Calculated properties

| crystal | space group | system | method | remark | result |
|---|---|---|---|---|---|
| a-In-Zn-O (cation ratio In:Zn = 1:1) | - | O atom (bonded to 3 In and 1 Zn; 3.45 Å from the defect) at an O vacancy (charge +2; the missing O was bonded to 2 In and 2 Zn; nearest metals In at 2.2 Å, Zn at 2.3 Å, Zn at 2.5 Å, In at 2.7 Å and Zn at 2.9 Å) | r2SCAN | not checked against measurements; a learned potential made the glass; includes a lasting rearrangement of the glass; without the cell's charged background, about 0.2 eV higher per unit of positive charge; with the core hole its sign may differ | initial-state O 1s binding energy relative to the average for oxygen in the defect-free film -0.02 eV; initial-state O 1s core-level shift (CLS) from the same atom's binding energy in the pristine structure -0.27 eV |
| isolated Ru adatom at the A step of stepped Ru(0001), the step having a square microfacet and W in every third edge site | - | - | transition-state theory on RPBE with PBEsol's prefactor | the same calculation in r2SCAN+rVV10 missed its lab check on barriers; the added element's arrangement is assumed | terrace hopping rate per path at 25 °C 40 s⁻¹; terrace hopping rate per path at 100 °C 6200 s⁻¹; terrace hopping rate per path at 250 °C 2e+06 s⁻¹; terrace hopping rate per path at 400 °C 4.9e+07 s⁻¹ |
| zincblende InP | - | substitutional Nb impurity at the In site (NbIn), in its lowest form at each charge | HSE06 | - | (+2/+1) charge transition level above the VBM at -1.5% hydrostatic volume change 0.225 eV; (+2/+1) charge transition level above the VBM at +1.5% hydrostatic volume change 0.268 eV; thermodynamic transition level +2/+1 above the valence band edge for -2% biaxial strain on (001), in the most stable defect orientation 0.124 eV; thermodynamic transition level +2/+1 above the valence band edge for +2% biaxial strain on (001), in the most stable defect orientation 0.136 eV; ε(+2/+1) − E_VBM for the lowest-energy orientation under [110] uniaxial stress at -1% strain 0.182 eV; ε(+2/+1) − E_VBM for the lowest-energy orientation under [110] uniaxial stress at +1% strain 0.218 eV |
| Ge(100)-(2×1):H, one H per surface dimer atom | - | reaction Ge-H* + SiH(NMe2)3 → Ge-SiH(NMe2)2* + HNMe2 (ligand exchange on a hydrogen-ended surface), 1.28 nm² cell | ωB97M-V//r2SCAN+rVV10 | not checked against measurements | ΔE_ads before reaction (negative if bound) -0.69 eV; energy of the separated products relative to the separated reactants -0.12 eV; reaction energy excluding product desorption (separated reactants to adsorbed products) -0.03 eV |
| CH3CH2CH2 adsorbed on Al/Ru-terminated RuAl(110) | - | - | rev-vdW-DF2 | this method missed its lab check | formation energy ΔEf with respect to gaseous CH4 and H2 1.29 eV |
| the second transition state in the aqueous cleavage of the Al-O bond of Al(OH)2(H2O)-OAl(OH)2(H2O) (a cluster model of Al2O3) by H2PO4⁻ | - | 3 further explicit waters, etchant at 1 mol/L, a path on which the metal first binds the new group; at this point: Al-O breaks | B3LYP-D4/C-PCM | - | imaginary frequency (absolute value) 68 1/cm |
| clean Cu2O(111) surface | - | C atom (in C4H10Al; bonded to 2 H, C and Al; one of 2 alike) of reacted AlEt3 (split into C4H10Al (on Cu and O) and C2H5O (with O from the slab, with no bond to the surface)), coverage 0.81 per nm² | PBEsol ΔSCF on r2SCAN+rVV10 geometries | its lab check passed, but had no case like this; another termination may be more stable; the surface is metastable, as it has a lower form; other products may be lower | C 1s core-level binding energy (CLBE, from the surface's pre-adsorption vacuum level, aligned to one measured peak) 289.12 eV |
| CoSi2 | Fm-3m | randomly placed Si vacancies, 12.1 per 100 lattice sites, or 18% of the Si sites, begun with parallel moments | PBEsol | the lattice partly rebuilt itself on relaxing; a cell changed shape, which a film might not allow; not fully relaxed | typical Co–Co nearest-neighbor distance 2.76 Å; typical nearest-neighbor distance from Co to Si 2.23 Å; typical Si–Si nearest-neighbor distance 2.48 Å |
| Si-substituted AlP (F-43m, 1.56% Si occupancy on the Al site, 3.8×10²⁰ cm⁻³) | - | periodic array of neutral dopants, at the undoped r2SCAN lattice, no spin-orbit coupling | r2SCAN | not checked against measurements | Fermi level relative to the conduction band minimum of the undoped host at the same electron concentration with a jellium background 0.234 eV |
| monoclinic HfO2 | - | W-vacancy pair (WHf–VO), charge +1, spin 1/2, on the O site with 4 Hf at a mean 2.20 Å, about C1 symmetry, nucleus: Hf with 7 O at 2.04 to 2.23 Å, 3.38 Å from the atom with the most spin | PBEsol on HSE06 geometries | hardly checked against measurements for such a metal; the isotropic part lacks core polarization | Hf-177 isotropic HFCC 28.1 MHz; dipolar ¹⁷⁷Hf hyperfine coupling constant T (A∥ = a_iso + 2T) 0.74 MHz |
| wurtzite AlN | P63mc | Fe on Al's site, charge +2, 3 unpaired electrons | r2SCAN | rough, as its electronic state depends on the k-points | off-centre shift of iron relative to the lattice site 0.05 Å |
| adsorbed CF3C(O)CC(CF3)O → adsorbed CF2C(O)CC(CF3)O + adsorbed F on θ-CuAl2(101) with Al/Cu termination | - | - | harmonic transition-state theory on RPBE//rev-vdW-DF2 | - | log10 of the forward rate coefficient in s⁻¹ at 200 °C 9.2; log10 of the forward rate coefficient in s⁻¹ at 300 °C 9.8; log10 of the forward rate coefficient in s⁻¹ at 400 °C 10.2; log₁₀(k_−1/s⁻¹), reverse step, per site with θ = 1 for each reacting adsorbate, T = 300 °C -7.5 |
| GeSe2 in non-crystalline form | - | one HCl molecule, at one cell's bottleneck, centred 1.69 Å from the nearest atom of the undisturbed glass, closest contact H to Se 2.20 Å | rev-vdW-DF2 on r2SCAN+rVV10 geometries | not checked against measurements; a learned potential made the glass; the gas only turns or shifts at the saddle; the barrier is only a lower bound for its path; a lower path may be missing; the top is approximate, as no saddle converged | activation energy of permeability (peak of the lowest-barrier path across the glass, gas-phase reference) 0.66 eV |
| TiO2 in the anatase structure with 1 Ti vacancy accompanying 4 Ti-site V per 12 formula units | - | lowest arrangement found, stress-free, space group P1, the ideal anatase cell's axes a ≤ b | LDA | not checked against measurements | a 3.716 Å; unit cell parameter b 3.735 Å; c-axis lattice constant 9.247 Å; unit-cell volume per formula unit (V/Z) 32.08 Å³; largest deviation of α, β or γ from 90° 0.4 ° |
| Ta4N3 | I4/mmm | interstitial Mg, vacancy-ordered rock-salt structure | optB86b-vdW on r2SCAN geometries | not checked against measurements | solution energy of Mg relative to bulk Mg 7.63 eV |
| reaction NiCp(NO)* → Ni(NO)* + (Cp)* on Ni-terminated δ-Ni2Si(100) (axes b < a < c) precovered with 2.9 N(CH3)2 per nm² | - | 1.05 nm² cell | r2SCAN+rVV10//rev-vdW-DF2 | the same calculation in rev-vdW-DF2 missed its lab check on clean surfaces' barriers; the layer rearranges into a higher form than its reference, and a lower one may exist; an adsorbate's ring lies on the surface, and has nearly left its metal; the barrier may be too high, as the path starts above the reactants' lowest state; a lower path, on which other bonds change too, may exist | activation energy from the adsorbed reactant 1.39 eV |
| (0001)-oriented β-Si3N4 with 6.0 NH2 and 6.0 NH surface species per nm² | - | band of the rock of NH2 bonded to Si (mixed with the Si-N stretch of NH bonded to Hf and Si; the lower in wavenumber of 2 such; one mode per cell) at the reacting site after the step N-H* + HfCp(NMe2)3 → N-Hf(C5H5)(NMe2)2* + HNMe2, 1.5 nm² cell | r2SCAN+rVV10 | the product may have lower forms | weight of the assigned motion in the band 51 % |
| Sn | I41/amd | white-tin-type structure, in tension along [100], other stresses relaxed | r2SCAN | - | volume change at 1% tensile strain 0.3 %; volume change at 2.5% tensile strain 0.9 %; volume change at 3.8% tensile strain 1.4 %; volume change at 4.4% tensile strain 1.6 %; volume change at 4.7% tensile strain 1.6 % |
| thermal ALD of molybdenum films on Mo(111) from Mo(C6H6)2, with O3 as the second reactant | - | doses: 10 Pa for 2 s then 100 Pa for 10 s, with 5 s purges | a mean-field microkinetic model on optB88-vdW//rev-vdW-DF2 (worse than guessing on published processes) | this model missed its lab check; the growth of metal is probably false, as such processes give oxides; the model has no sink for the precursor's carbon, so any that stays limits growth; saturation is unsure, as dense layers rebuild the surface; no growth of Mo, with solid MoO2 favoured; that may be false, as this functional puts deposition too far uphill; the lack of growth may be false, as a ligand can't leave in the model | net growth per cycle of molybdenum at a deposition temperature of 100 °C 0.00 atoms/nm²; net growth per cycle of molybdenum at a deposition temperature of 200 °C 0.00 atoms/nm² |
| OH-terminated α-cristobalite SiO2(101) with 4.9 single Si-OH groups per nm² | - | band of the umbrella of CH3 bonded to O (3 modes per cell) at the reacting site after the step O-H* + Hf(OMe)4 → O-Hf(OMe)3* + MeOH, 1.6 nm² cell | PBEsol | not checked against measurements; the product may have lower forms | IR intensity per cell with the field normal to the surface 0.6 km/mol |
| adsorbate-free anatase TiO2(101) | - | ordered monolayer of the thiol C6H5F9S (R-SH → RS* + H*, R = 1H,1H,2H,2H-perfluorohexyl, H* on a surface anion) | optB88-vdW on rev-vdW-DF2 geometries | this kind of calculation missed its lab check; at one density or more, protons moved, so the layer isn't quite the equation's product | grafting density giving the lowest per-molecule energy (of 2.07, 2.58 and 3.45) 2.58 molecules/nm² |
| monoclinic ZrO2 | P21/c | Bi on Zr's site, charge 0, spin 1/2, about C1 symmetry, nucleus: O with 3 Zr at 2.16 to 2.27 Å and 1 Bi at 2.28 Å, 2.28 Å from the atom with the most spin | HSE06 | this charge is never the stable one | isotropic part of the ¹⁷O hyperfine tensor -26.8 MHz; anisotropic ¹⁷O hyperfine coupling constant b (A∥ = a + 2b) -16.2 MHz; ¹⁷O quadrupolar coupling constant CQ -2.09 MHz; EFG asymmetry parameter η 0.24; Voronoi atomic spin population ρ 0.099 electrons; s-orbital spin population in the atom's PAW sphere 0.004 electrons |
| HfSiO4 | I41/amd | F on O's site next to La on Hf's site, charge -1, spin 1/2, about Cs symmetry, nucleus: O with 1 Si at 1.64 Å and 2 Hf at 2.08 to 2.18 Å, 1.64 Å from the atom with the most spin | HSE06 | this charge is never the stable one | isotropic part of the ¹⁷O hyperfine tensor -95.2 MHz; anisotropic ¹⁷O hyperfine coupling constant b (A∥ = a + 2b) -10.2 MHz; ¹⁷O quadrupolar coupling constant CQ -2.56 MHz; EFG asymmetry parameter η 0.48; Voronoi atomic spin population ρ 0.073 electrons; s-orbital spin population in the atom's PAW sphere 0.010 electrons |
| a-In-Zn-O (cation ratio In:Zn = 1:2) | - | O atom (bonded to 2 In and 2 Zn; 2.69 Å from the defect) at an O vacancy (charge +2; the missing O was bonded to 1 In and 3 Zn; nearest metals Zn at 2.3 Å, In at 2.4 Å, Zn at 2.8 Å, Zn at 2.9 Å and Zn at 3.0 Å) | r2SCAN | such values missed their lab check; a learned potential made the glass | ¹⁷O QCC (C_Q) -2.73 MHz; EFG asymmetry parameter η 0.47 |
| a-InGaZnO4 model prepared by cooling at 270 K/ps | - | Ga atom (bonded to 4 O; to 5 O without the defect; 2.31 Å from the defect) at an O vacancy with one H 3.0 Å away (charge -1; as H on metal; the missing O was bonded to 1 In, 1 Ga and 1 Zn; the metals nearest to the vacant site are Zn at 1.6 Å, In at 2.0 Å, Ga at 2.5 Å, Zn at 3.1 Å and Zn at 3.5 Å) | r2SCAN | not checked against measurements; a learned potential made the glass; it may ionize in a larger cell; metals trap two of the electrons, and in HSE06 such forms are almost never as stable as charge +1; includes a lasting rearrangement of the glass; without the cell's charged background, about 0.2 eV higher per unit of positive charge; with the core hole its sign may differ | initial-state Ga 1s binding energy relative to the average for gallium in the defect-free film -0.17 eV; initial-state Ga 1s core-level shift (CLS) from the same atom's binding energy in the pristine structure 0.03 eV |
| Si(100)-(2×1):H with H–Si–Si–H dimers | - | N atom (in NO; bonded to O, and to 2 Si of the surface) of reacted NO (inserted into a surface Si-Si bond), coverage 0.85 per nm² | r2SCAN ΔSCF on r2SCAN+rVV10 geometries | its lab check passed, but had no case like this; other products may be lower; less sure, as electrons probably drifted into a level that the hole pulls down | N 1s core-level binding energy (CLBE, from the surface's pre-adsorption vacuum level, aligned to one measured peak) 403.82 eV |
| clean MgO(100) surface | - | O atom (in C5HF6O2; bonded to C, and to Mg of the surface; accepting an H bond from O; one of 2 alike) of reacted hexafluoroacetylacetone (enol) (split into C5HF6O2 (on Mg) and H (on O)), coverage 0.71 per nm² | PBEsol ΔSCF on r2SCAN+rVV10 geometries | not checked against measurements; other products may be lower; less sure, as electrons probably drifted into a level that the hole pulls down | O 1s chemical shift relative to O bonded to C in gas-phase Hhfac -2.53 eV |
| C | Fd-3m | Co on C's site, charge -2, spin 3/2, about Td symmetry, nucleus: Co with 4 C at 1.78 Å, part of the defect and with the most spin | r2SCAN on HSE06 geometries | - | Voronoi atomic spin population ρ 1.805 electrons |
| gaseous SiH3(OiPr) | - | name: isopropoxysilane | binary-encounter-Bethe (BEB) theory on G0W0 levels//ωB97X-D3(BJ) | not checked against measurements | total electron-impact ionization cross section at 12 eV 0.155 Å²; total electron-impact ionization cross section at 15 eV 1.42 Å²; total electron-impact ionization cross section at 20 eV 4.70 Å²; total electron-impact ionization cross section at 30 eV 9.63 Å²; total electron-impact ionization cross section at 50 eV 13.6 Å²; total electron-impact ionization cross section at 70 eV 14.4 Å² |
| 4H-SiC | P63mc | Ca on C's site, 4H polytype, hexagonal (h) C site, charge +3, 1 unpaired electron, Ca relaxed off the site, no free-carrier scattering, 1e20 defects/cm³, averaged over directions | HSE06 (partly with r2SCAN force constants) + T-matrix and Boltzmann transport | the same calculation in r2SCAN missed its lab check on dopants that give free carriers; leaves out scattering by the defect's spin or reorientation; may not be converged in the phonon mesh; rough, as its electronic state depends on the k-points | LTC at 300 K with the defect modelled solely by its mass difference ΔM 322 W/(m K) |
| Rh2Si | Pnma | Co2Si-type structure, axes b < a < c, in tension along [010], other stresses relaxed | RPBE | the same calculation in r2SCAN missed its lab check; in r2SCAN an instability sets in before the peak | ideal tensile strength (first maximum of the true stress) 18.5 GPa |
| one Ca atom on a free-standing 1H-MoTe2 monolayer with a top-bottom Te vacancy pair at the closest possible separation | - | - | rev-vdW-DF2 on r2SCAN+rVV10 geometries | the same calculation in r2SCAN+rVV10 missed its lab check | −ΔE_ads at the most stable site, relative to the free atom 2.97 eV; saddle-point energy for permeation relative to the free atom -1.71 eV; most favorable site energy, adatom on the perfect sheet as reference -2.01 eV; ΔETS for passing through the sheet (ref. adatom on pristine sheet) -0.76 eV |